Simulation summary

Al1 As1 Ga1 N1 in Cm, No. 8, Cm-type order, 58% pairs of dissimilar atoms by DFT-PBEsol → ΔEf -0.50 eV per atom
monoclinic ZrO₂ by DFT-PBEsol (remark: doubtful) → ΔEf -3.52 eV per atom; vs measured: formation enthalpy -1097.5 kJ/mol (baddeleyite, 298.15 K)